Within DFT (PBE), MgF2 (Pa-3) (at 20 GPa) (remark: doubtful) is found to have a hole conductivity effective mass (directional harmonic mean) of 2.560 m_0.
Cs$_{2}$Pb$_{2}$Cl$_{3}$Br$_{3}$ (P$\bar{4}$m2) was studied in PBEsol+D3, where its hole conductivity effective mass (directional harmonic mean) equals 0.150 m_0.
Mg$_{3}$Cd$_{2}$O$_{5}$ (Immm) (+3% biaxial strain parallel to (001), zero out-of-plane strain) was studied in DFT-LDA, where its hole conductivity effective mass (directional harmonic mean) equals 1.594 m_0, its elastic strain energy equals 20.23 meV/atom and its average in-plane stress (tensile positive) equals 9.483 GPa.
B1 lithium chloride was studied in GLLB-SC, where its hole conductivity effective mass (directional harmonic mean) equals 1.255 m_0.
Within DFT (r2SCAN), B$_{6}$N$_{5}$P (Cm) ((010) biaxial strain, ε = -2%) is found to have a hole conductivity effective mass (directional harmonic mean) of 0.350 m_0, an elastic strain energy of 15.09 meV/atom and an average in-plane stress (tensile positive) of -18.41 GPa.
YScInN3 (I4mm) (-1% biaxial strain in the (100) plane) was studied in WC, where its hole conductivity effective mass (directional harmonic mean) equals 0.374 m_0.
A 2D slab of WMoO$_{6}$ (uniaxially strained by +0.5% along a shortest lattice vector) was studied in PBEsol+U, where its hole conductivity effective mass (directional harmonic mean) equals 1.206 m_0.
Within GFN1-xTB (tight binding), zinc-blende SiGe (-1% uniaxial strain parallel to [111]) (remark: doubtful: the gap is so narrow that the bands may be inverted) is found to have a hole conductivity effective mass (directional harmonic mean) of 0.211 m_0.
Within DFT (r2SCAN), Cd3HgS2Se2 (Cm) is found to have a hole conductivity effective mass (directional harmonic mean) of 0.278 m_0.
Within DFT (PBE), a 2D slab of H$_{4}$MgCdO$_{4}$ (both in-plane lattice constants changed by +4%) (remark: doubtful) is found to have a hole conductivity effective mass (directional harmonic mean) of 1.461 m_0.
GaAlSb$_{2}$ (P3m1) (uniaxially strained by +1.5% along [11$\bar{2}$0], zero transverse strain) was studied in PBE+D3, where its hole conductivity effective mass (directional harmonic mean) equals 0.082 m_0.
Within DFT (r2SCAN), MgSnSiO$_{5}$ (Amm2) (+1.6% uniaxial strain parallel to [001]) (remark: doubtful) is found to have a hole conductivity effective mass (directional harmonic mean) of 2.775 m_0.